tetragonal TaRh4Al5 [P4/mmm, no. 123], (110) face, 4.2 Å thick layer by HSE06 (remark: doubtful) => mean density of states in a window of roughly ±0.2 eV centred on EF 0.435 states/eV per atom
Pt4NiCu4, (001)-oriented film, approximately 7 Å thick, indexed in the ordered unit cell, with Au on the outermost Cu sites by LDA (VWN) (remark: doubtful) => mean density of states in a window of roughly ±0.2 eV centred on EF 0.990 states/eV per atom
La3In2, (010)-oriented film, thickness ≈ 7 Å, Ga substituted for the outermost In by PBEsol => mean density of states in a window of roughly ±0.2 eV centred on EF 1.190 states/eV per atom
Pd4SiP [I41/amd], (110) surface, 6.0 Å film by PBEsol (remark: doubtful) => mean density of states in a window of roughly ±0.2 eV centred on EF 0.483 states/eV per atom
RuN2 [Pnnm], (001) surface, 5.3 Å film by WC => mean density of states in a window of roughly ±0.2 eV centred on EF 0.337 states/eV per atom
CrWN2 [R3m], (11-20) surface, 8.5 Å film by r2SCAN (remark: not the ground state) => mean density of states in a window of roughly ±0.2 eV centred on EF 0.203 states/eV per atom, spin polarization near the Fermi level 58.92 %
orthorhombic Zr3Pt3ZnAl2 [Amm2, no. 38], (010) face, 12.2 Å thick layer by PBEsol => mean density of states in a window of roughly ±0.2 eV centred on EF 0.712 states/eV per atom
IrSi [P21/c], (100) surface, 16.8 Å film by HISS => mean density of states in a window of roughly ±0.2 eV centred on EF 0.173 states/eV per atom